Calculated properties

iridium adatom on rhodium (110) by transition-state theory on PBEsol (remark: the same calculation in r2SCAN+rVV10 missed its lab check on barriers; functionals disagree on its spin) -> rate per path of hopping in the easiest direction (25 °C) 0.19 s⁻¹, rate per path of hopping in the easiest direction (100 °C) 73 s⁻¹, rate per path of hopping in the easiest direction (250 °C) 63000 s⁻¹, rate per path of hopping in the easiest direction (400 °C) 2.7e+06 s⁻¹
isolated Ir(ads) on biaxially strained Mo(110) (ε = −1.5%, compressive) by transition-state theory on RPBE with r²SCAN+rVV10's prefactor (remark: not checked against measurements) -> rate per path of hopping in the easiest direction (25 °C) 0.34 s⁻¹, rate per path of hopping in the easiest direction (100 °C) 120 s⁻¹, rate per path of hopping in the easiest direction (250 °C) 88000 s⁻¹, rate per path of hopping in the easiest direction (400 °C) 3.5e+06 s⁻¹